DFT results

ordered ZrSi₀.₅Ge₀.₅Te₀.₅Se₀.₅ (No. 25) was studied in GGA-PBEsol, where its computed electronic band gap equals 0.00 eV.

InGa2AlP3N (Pmm2) was studied in HSE, where its computed electronic band gap equals 0.00 eV.

Within DD-r2SCANH, Cs₂InTe₂Tl (No. 6) is found to have a computed electronic band gap of 2.02 eV.

AgLaO₂ (No. 166) was studied in DSH, where its computed electronic band gap equals 5.11 eV.

Within HSE, AgPt (P4/nmm) (4 + 4 superlattice) is found to have a computed electronic band gap of 0.00 eV.

Within HSE12, Ca₂Se₃Sr (No. 164) is found to have a computed electronic band gap of 3.30 eV.

NiSiTa (No. 216) (-1% biaxial strain in the (001) plane) was studied in WC, where its computed electronic band gap equals 0.00 eV.

Mg₃Ti₂ (No. 166) was studied in TM, where its computed electronic band gap equals 0.00 eV.

KCaBr3 (Cmcm) (-2.25% biaxial strain in the (001) plane) was studied in HSE, where its computed electronic band gap equals 5.71 eV.

MgZn2SeTe2 (P3m1) was studied in HSE03, where its computed electronic band gap equals 1.51 eV.

Within HSE, C₃GeSi₄ (No. 121) is found to have a computed electronic band gap of 0.80 eV.

Within HSE, Cs2K2ZnBiP (R3m) is found to have a computed electronic band gap of 1.09 eV.